Calculated properties

| compound | symmetry | method | magnetic moment [μB/atom] |
|---|---|---|---|
| GaN | Pm-3n | HSE06 hybrid DFT | 0.00 |
| Al3Si2AsS2 | P3m1 | HSE06 hybrid DFT | 0.00 |
| CaCdIn(OH)S3 | R-3m | HSEsol | 0.00 |
| Ta4Bi5AgO18 | Pmc21 | HSE06 hybrid DFT | 0.00 |
| CuBe2ScO4 | P-3m1 | r2SCAN meta-GGA | 0.00 |
| MoLu3La3Sb2 | P-62m | DFT (PBEsol) | 0.00 |
| Ag18Ba3K2 | R-3m | r2SCAN+rVV10 | 0.00 |
| ZrLa2CaO6 | P21/c | HSE06 hybrid DFT | 0.00 |
| AlAuSe2 | C2 | r2SCAN meta-GGA | 0.00 |
| Nb2Ti3Zn2N4 | R-3m | r2SCAN meta-GGA | 0.00 |
| Ni6ZnO8 | Fm-3m | r2SCAN meta-GGA | 0.13 |
| InP | Pnnm | r2SCAN+rVV10 | 0.00 |
| OsRe4Ta4Ti | R-3m | r2SCAN meta-GGA | 0.00 |
| Bi4LiS7 | P1 | r2SCAN+rVV10 | 0.00 |
| Mn35Sb2O40 | P-1 | r2SCAN+U | 0.19 |
| Gd2Zr2O7 | Fd-3m | r2SCAN meta-GGA | 0.00 |